Calculated properties

* wurtzite aluminium nitride, Zn_Al–Ga_Al, charge +1, spin 1, about Cs symmetry, nucleus: Ga with 4 N at 1.92 to 1.98 Å, part of the defect, 4.93 Å from the atom with the most spin: HSE06 hybrid DFT (remark: the isotropic part lacks core polarization) isotropic hyperfine parameter a(⁶⁹Ga) -42.4 MHz, dipolar hyperfine coupling T(⁶⁹Ga) (A∥ = A_iso + 2T) 1.32 MHz
* monoclinic ZrO2 [P21/c], Al on Zr's site next to Ga on Zr's site, charge -1, spin 1/2, about C1 symmetry, nucleus: Ga with 4 O at 1.91 to 1.93 Å, part of the defect, 2.69 Å from the atom with the most spin: DD-PBE0 on HSE06 geometries (remark: this charge is never the stable one; the isotropic part lacks core polarization) isotropic hyperfine parameter a(⁶⁹Ga) -31.5 MHz, dipolar hyperfine coupling T(⁶⁹Ga) (A∥ = A_iso + 2T) -0.50 MHz
* zinc-blende GaP [F-43m], Mg on Ga's site next to a vacancy of P, charge -3, spin 1/2, about Cs symmetry, nucleus: Ga with 4 P at 2.35 to 2.38 Å, 4.17 Å from the atom with the most spin, mean of 2 alike: r2SCAN on HSE06 geometries (remark: the isotropic part lacks core polarization; in a test radical the isotropic part was over 25% off the all-electron value) isotropic hyperfine parameter a(⁶⁹Ga) 131 MHz, dipolar hyperfine coupling T(⁶⁹Ga) (A∥ = A_iso + 2T) 6.64 MHz
* beta-gallium sesquioxide [C2/m], V_O–V_O, charge +1, spin 1/2, on the O site with 3 Ga at a mean 1.91 Å and the O site with 3 Ga at a mean 1.87 Å, about C1 symmetry, nucleus: Ga with 5 O at 1.90 to 2.03 Å, 3.42 Å from the atom with the most spin: PBEsol on HSE06 geometries (remark: this charge is never the stable one; the isotropic part lacks core polarization) isotropic hyperfine parameter a(⁶⁹Ga) 51.5 MHz, dipolar hyperfine coupling T(⁶⁹Ga) (A∥ = A_iso + 2T) 4.73 MHz
* wurtzite gallium mononitride [P63mc], K_Ga center, charge 0, spin 1, about Cs symmetry, nucleus: Ga with 4 N at 1.94 to 2.00 Å, 4.95 Å from the atom with the most spin: HSE06 hybrid DFT (remark: the isotropic part lacks core polarization) isotropic hyperfine parameter a(⁶⁹Ga) -3.58 MHz, dipolar hyperfine coupling T(⁶⁹Ga) (A∥ = A_iso + 2T) 0.16 MHz
* indium gallium zinc oxide [P2/m], W_In–Mg_Zn, Ga and Zn ordered in rows, charge +1, spin 1, on the In site with 6 O at a mean 2.19 Å, about C1 symmetry, nucleus: Ga with 5 O at 1.86 to 2.16 Å, 3.6 Å from the atom with the most spin: DD-PBE0 on HSE06 geometries (remark: sensitive to the k-mesh; rough, as it's sensitive to the k-mesh; the isotropic part lacks core polarization) isotropic hyperfine parameter a(⁶⁹Ga) 15.1 MHz, dipolar hyperfine coupling T(⁶⁹Ga) (A∥ = A_iso + 2T) 0.74 MHz
* 4H-carborundum, H_i–Ga_Si, 4H polytype, charge -1, spin 1/2, on the quasi-cubic site of Si, about Cs symmetry, nucleus: Ga with 4 C at 1.99 to 2.01 Å, part of the defect, 2.42 Å from the atom with the most spin: PBEsol on HSE06 geometries (remark: this charge is never the stable one; the isotropic part lacks core polarization) isotropic hyperfine parameter a(⁶⁹Ga) 76.6 MHz, dipolar hyperfine coupling T(⁶⁹Ga) (A∥ = A_iso + 2T) 4.25 MHz
* zinc-blende GaAs [F-43m], B on Ga's site next to a vacancy of Ga, charge -2, spin 1/2, about Cs symmetry, nucleus: Ga with 4 As at 2.45 to 2.49 Å, 6.1 Å from the atom with the most spin, mean of 2 alike: PBEsol on HSE06 geometries (remark: the isotropic part lacks core polarization) isotropic hyperfine parameter a(⁶⁹Ga) 42.3 MHz, dipolar hyperfine coupling T(⁶⁹Ga) (A∥ = A_iso + 2T) 5.70 MHz
* α-Al2O3 [R-3c], C on O's site next to Ga on Al's site, charge +3, spin 1/2, about C1 symmetry, nucleus: Ga with 5 O at 1.91 to 2.05 Å and 1 C at 2.12 Å, part of the defect, 2.12 Å from the atom with the most spin: DD-PBE0 on HSE06 geometries (remark: the isotropic part lacks core polarization) isotropic hyperfine parameter a(⁶⁹Ga) 91.6 MHz, dipolar hyperfine coupling T(⁶⁹Ga) (A∥ = A_iso + 2T) 19.2 MHz
* MgO [Fm-3m], Ga on Mg's site next to Ti on Mg's site, charge -1, spin 1, about C2v symmetry, nucleus: Ga with 6 O at 2.18 to 2.43 Å, part of the defect, 2.74 Å from the atom with the most spin: HSE06 hybrid DFT (remark: the isotropic part lacks core polarization) isotropic hyperfine parameter a(⁶⁹Ga) -354 MHz, dipolar hyperfine coupling T(⁶⁹Ga) (A∥ = A_iso + 2T) 2.49 MHz